Computed values

We ran rev-vdW-DF2 on the InPdPtLa(11-20) surface (No. 160) (6.9 Å film) and found that its density of states N(E) averaged over approximately E$_{F}$ ± 0.2 eV is 0.632 states/eV per atom. When TaZrHfSe$_{6}$ (No. 146) is calculated with rev-vdW-DF2, the density of states N(E) averaged over approximately E$_{F}$ ± 0.4 eV is 0.388 states/eV per atom and the formation energy referenced to the R-3 phases of Zr$_{2}$TaSe$_{6}$ and Hf$_{2}$TaSe$_{6}$ is -0.143 meV atom⁻¹.